Simulation summary

We ran HSE on TlOsTaO6 in Cm, monoclinic and found that its calculated band gap Eg is 0.86 eV. When Ac2GeMoO8 in I-4, tetragonal is calculated with r²SCAN, the calculated band gap Eg is 2.83 eV. When BaLa2Ta2N6 in I4/mmm, tetragonal is calculated with HSE, the calculated band gap Eg is 0.49 eV. When Ba2Zn15In2 in R-3m, rhombohedral is calculated with r²SCAN, the calculated band gap Eg is 0.00 eV. We ran r²SCAN on Sc6As3PS2 in C2/m, monoclinic and found that its calculated band gap Eg is 0.00 eV. We ran r²SCAN on Y2ScAu in Imm2, orthorhombic and found that its calculated band gap Eg is 0.00 eV. We ran HSE on C6H6O2S in P2_1/c, monoclinic and found that its calculated band gap Eg is 3.06 eV. When SrLa3Ti4O12 in P1, triclinic is calculated with HSE, the calculated band gap Eg is 1.57 eV. When NaCoNp2S4 in Cmcm, orthorhombic is calculated with r²SCAN, the calculated band gap Eg is 0.06 eV. When KCuMnTe3 in P21/m is calculated with HSE, the calculated band gap Eg is 0.00 eV. We ran HSE on As6O13 in P21/m and found that its calculated band gap Eg is 2.94 eV. We ran HSE on CaB3O5(OH) in Pna2_1, orthorhombic and found that its calculated band gap Eg is 7.55 eV. When AgInGeSe4 in I-4 is calculated with HSE, the calculated band gap Eg is 2.01 eV. Experimentally, AgInGeSe4 (tetragonal) has a band gap of 1.58 eV. When Ca2AlTiSi2O9F in P1, triclinic is calculated with HSE, the calculated band gap Eg is 5.24 eV. When KMgUCl6 in P-31c is calculated with r2SCAN+U, the calculated band gap Eg is 2.56 eV. When Zr4TiIn5 in P4/mmm is calculated with r²SCAN, the calculated band gap Eg is 0.00 eV.